Relaxed structures from a DFT study of a free-standing 2.9 nm thick (0001) film of Re (P63/mmc); 13 atomic layers

They can include metastable forms, forms that only their symmetry keeps from distorting, and reference structures, such as a clean host or a free molecule. Many lattices were held, and may come from another functional.

A film (13 Re atoms), relaxed in PBEsol:
13
Lattice="2.7583 0 0 1.3791 2.3887 0 0 0 41.8" pbc="T T F"
Re 1.379 0.796 7.671
Re 2.758 1.592 9.755
Re 1.379 0.796 12.048
Re 2.758 1.592 14.216
Re 1.379 0.796 16.474
Re 2.758 1.592 18.672
Re 1.379 0.796 20.9
Re 2.758 1.592 23.128
Re 1.379 0.796 25.326
Re 2.758 1.592 27.584
Re 1.379 0.796 29.752
Re 2.758 1.592 32.045
Re 1.379 0.796 34.129

A film (13 Re atoms), relaxed in r2SCAN:
13
Lattice="2.7583 0 0 1.3791 2.3887 0 0 0 41.8" pbc="T T F"
Re 1.379 0.796 7.599
Re 2.758 1.592 9.686
Re 1.379 0.796 12.003
Re 2.758 1.592 14.174
Re 1.379 0.796 16.453
Re 2.758 1.592 18.659
Re 1.379 0.796 20.9
Re 2.758 1.592 23.141
Re 1.379 0.796 25.347
Re 2.758 1.592 27.626
Re 1.379 0.796 29.797
Re 2.758 1.592 32.114
Re 1.379 0.796 34.201
